DFT results

r²SCAN predicts that tetragonal calcium beryllium nitride (CaBe$_{8}$N$_{6}$) (No. 139) has a formation energy of -1.09 eV/atom.